MoS4W (Cm), isolated sheet, 1 layer
functional: DFT (LDA)
VBM depth below vacuum: 6.06 eV

Cd3Se4Zn (P-43m), arsenic-on-selenium substitution, 1 in 16
functional: DFT-PBEsol
calculated widest gap in the density of states around EF: 0.446 eV
calculated HOMO-LUMO gap: 0.000 eV

Na3S4Se2Y3 (P-1)
functional: TPSS
remark: doubtful: it includes the strain energy of another functional's geometry
formation enthalpy: -1.91 eV per atom

Ge4P2BrCl, sheet
functional: DFT-PBEsol
remark: doubtful
conduction band minimum below the vacuum level: 4.23 eV

ZrOS (zirconium oxysulfide) (P2_13), nitrogen-on-sulfur substitution, 1 in 8
functional: DFT-PBEsol
calculated widest gap in the density of states around EF: 1.760 eV
calculated HOMO-LUMO gap: 0.110 eV

Cu6GaIn3O12Sc2 (P-31m)
functional: DFT-PBEsol
remark: doubtful
directional harmonic mean hole mass ⟨1/mh*⟩⁻¹: 2.456 m₀

NiPdSi2 (Pmm2), (110)-oriented surface, 11.4 Å film
functional: DFT-PBEsol
remark: doubtful
electron work function: 4.82 eV

In2SSe (Pm), isolated sheet, 2 layers
functional: HSE06@PBE
calculated bandgap: 1.93 eV

MoN2W (P6_3/mmc)
functional: DFT-PBEsol
a-axis length: 2.832 Å
c-axis length: 11.42 Å

AlCuTi2 (Pmmm), neutral copper antisite on the aluminum site, 32-atom cell, from the pure elements
functional: DFT-PBE
formation energy: 0.81 eV

AlCo2Nb (P4/mmm), neutral niobium vacancy, 32-atom cell
functional: DFT-PBEsol
electronic density of states near the Fermi level (within about 0.4 eV): 0.736 states/eV per atom

Cs2H6SnO6 (R-3)
functional: DFT (LDA)
directional harmonic mean hole mass ⟨1/mh*⟩⁻¹: 2.918 m₀

Ga2PAs (P3m1), (11-20) surface, 3.9 Å film
functional: DFT-PBEsol
calculated bandgap: 1.82 eV
measured: bulk GaP0.5As0.5 (alloy, F-43m): band gap 2.05 eV

SnSSe (P3m1), sheet, 3 layers
functional: PBE+D3(BJ)
remark: doubtful
conduction band minimum below the vacuum level: 5.21 eV

face-centered cubic silver, (110)-oriented surface, 10.0 Å film
functional: DFT (r2SCAN)
density of states at the Fermi energy: 0.237 states/eV per atom

CSi3 (P-4m2), neutral carbon vacancy, 32-atom cell, C-rich
functional: DFT-PBEsol
formation energy: 0.90 eV

C3Mo2W (P-6m2)
functional: DFT (r2SCAN)
a-axis length: 2.915 Å
c-axis length: 8.483 Å

MoTe4W (Pmma), isolated sheet, 1 layer
functional: rev-vdW-DF2
average electron effective mass: 0.46 m₀

Ag2S (silver sulphide) (Cmcm), (100)-oriented surface, 9.2 Å film
functional: DFT (LDA)
VBM depth below vacuum: 5.99 eV

InAl4P3As2 (Cm)
functional: PBE+D3(BJ)
calculated smallest direct gap: 1.440 eV

C5Nb2Ta3 (C2/m), neutral niobium vacancy, 30-atom cell, from the pure elements
functional: DFT-PBE
remark: doubtful: it includes the strain energy of another functional's geometry
formation energy: 3.76 eV

S6TaTe2W3 (P3m1), iodine-on-tellurium substitution (9-fold site), 1 in 6
functional: r2SCAN+D3(BJ)
substitutional energy: -0.35 eV

Sn2Ge2SSe3 (R3m), neutral Sn-on-S antisite, 32-atom cell, from the pure elements
functional: DFT-PBEsol
remark: doubtful: it includes the strain energy of another functional's geometry
formation energy: 1.81 eV

Ba2Hf3O9Sr (Cmmm)
functional: DFT-PBEsol
calculated bandgap: 3.59 eV